Simulation summary

monoclinic Ge2SiO6 in #15, point defect Al_Si by r2SCAN with HSE06 band edges (remark: further charges may be stable) → emission width at 300 K (electron capture at charge 0) 0.80 eV
tetragonal TlLiS in #129, point defect Tl_i by r2SCAN+rVV10 with HSE06 band edges (remark: further charges may be stable) → emission width at 300 K (hole capture at charge -1) 0.28 eV